Calculations on 1T-PdTe₂ (-1.5% uniaxial strain along [0001]) with PET-OMat-S (machine-learned potential) yield a total energy per atom referenced to zero strain of 0.994 meV/atom and a uniaxial stress (tension positive) of -0.962 GPa.

With r2SCAN+D3(BJ)-ATM, we obtain for Rb₂TeCl₆ (#87) (remark: doubtful) a harmonic average of the effective mass of holes over crystal directions of 2.014 m0.